DFT results

Task: estimate the r2SCAN+D4 result for the (001) surface of Yb2Te5O13 (P-1).
Answer: surface energy 0.35 J/m2

Q: What does r2SCAN give for HfTi2 (Cmcm, #63) (spin polarisation off)?
A: The density is 7.99 g/cm³, the cohesive energy is 5.21 eV/atom and the states at Fermi level is 0.867 per eV per atom.

Q: What does r2SCAN+rVV10 give for Ba3HfTa4O15 (P4/mbm)?
A: The density-of-states mass of the electrons is 2.63 mₑ, the density-of-states mass of the holes is 3.49 mₑ, the electrons' least distance to the next band, among the states near their edge is 0.00 eV, the electron mass in the lightest direction is 0.39 mₑ, the electron mass in the heaviest direction is 3.28 mₑ and the distance from the electrons' edge to the other spin's is 0.00 eV.

Task: estimate the r2SCAN+rVV10 result for the Ge2SiSe6(11-1) surface (C2/c, #15).
Answer: ionization potential 5.78 eV